According to DFT (r2SCAN), Ti at the Σ5 (210)[001] symmetric tilt grain boundary in fcc Cu (substituted for Cu, areal solute concentration 3.5 atoms/nm²) (remark: the solute changed the boundary's structure) has a minimum Ti-Cu distance of 2.48 Å, a Ti solute Bader net charge of 1.44 e and an expansion normal to the boundary relative to the clean boundary of -0.01 Å.